Computed values

DFT (PBEsol) gives Ti2NbCo3 (Amm2) (at 10 GPa) a density of states within about 0.2 eV of the Fermi energy of 1.324 states/eV per atom, a spin polarization near the Fermi level of -21.81 % and a largest atomic spin magnetic moment of 0.861 μ_B.
HSE06 hybrid DFT predicts that ordered In₀.₅Ga₀.₅As (Cmmm) has a density of states within about 0.2 eV of the Fermi energy of 0.409 states/eV per atom.
AM05 gives Ag6 Cu1 Sb2 (P-62m) (remark: doubtful: the k-mesh, or the interpolation on it, may be too coarse) a density of states within about 0.2 eV of the Fermi energy of 0.310 states/eV per atom.
AM05 gives Al3 Co3 Ni2 Ti2 (P4mm) a density of states within about 0.2 eV of the Fermi energy of 0.790 states/eV per atom and a largest atomic spin magnetic moment of 0.010 μ_B.
HSE06 hybrid DFT predicts that V2NbCo3 (P4/mmm) (remark: doubtful: it relaxed to a cell whose proportions differ from the given one's by over 8%) has a density of states within about 0.2 eV of the Fermi energy of 0.277 states/eV per atom, a spin polarization near the Fermi level of 46.19 %, a G_VRH of 100.8 GPa, a Hill Young's modulus EH of 254.2 GPa, an elastic stiffness coefficient c11 of 283.8 GPa and an elastic stiffness coefficient c12 of 125.6 GPa.
DFT (PBEsol) gives Al3 Cu4 (C2/m) a density of states within about 0.2 eV of the Fermi energy of 0.274 states/eV per atom and a total energy with respect to the Immm structure of 17.32 meV atom⁻¹.
GAM gives Sb1 Sc2 Se1 (R-3m) a density of states within about 0.2 eV of the Fermi energy of 0.508 states/eV per atom and an avg. Fermi velocity vF of 4.637 10⁵ m/s.
r2SCAN+SOC predicts that Ta5Nb4 (Fmmm) (-2.25% uniaxial strain along [010]) has a density of states within about 0.2 eV of the Fermi energy of 1.316 states/eV per atom.
r2SCAN meta-GGA predicts that Al3 Fe1 Ir4 (P4/mmm) has a density of states within about 0.2 eV of the Fermi energy of 0.446 states/eV per atom, a spin polarization near the Fermi level of -48.89 %, a G_VRH of 112.7 GPa, a Hill Young's modulus EH of 294.2 GPa, an elastic stiffness coefficient c11 of 421.0 GPa and an elastic stiffness coefficient c12 of 141.4 GPa.
AM05 predicts that Ni5Ag3 (Pmm2) has a density of states within about 0.2 eV of the Fermi energy of 1.408 states/eV per atom, a spin polarization near the Fermi level of -68.36 % and a largest atomic spin magnetic moment of 0.592 μ_B.
r2SCAN+D3(BJ)-ATM gives A15 V₃Ge (Pm-3n) a density of states within about 0.2 eV of the Fermi energy of 1.411 states/eV per atom.
r2SCAN-L predicts that Mg2 O3 Ta1 (P-3m1) has a density of states within about 0.2 eV of the Fermi energy of 0.147 states/eV per atom.
r2SCAN+rVV10 gives Cu1 Na4 P2 (R-3m) a density of states within about 0.2 eV of the Fermi energy of 0.512 states/eV per atom.
TM predicts that Ag1 O6 Sr2 W1 (C2/m) (uniaxial strain ε = +2.4% along [001]) has a density of states within about 0.2 eV of the Fermi energy of 0.307 states/eV per atom.
AM05 predicts that Y3PdIn5 (P-62m) has a density of states within about 0.2 eV of the Fermi energy of 0.324 states/eV per atom.
HSE06 hybrid DFT predicts that C5 Ti1 V4 (R-3m) (biaxial ε∥ = +1%, (0001) plane) has a density of states within about 0.2 eV of the Fermi energy of 0.227 states/eV per atom, a strain energy of 4.091 meV atom⁻¹ and a ⟨σ∥⟩ (tension positive) of 7.157 GPa.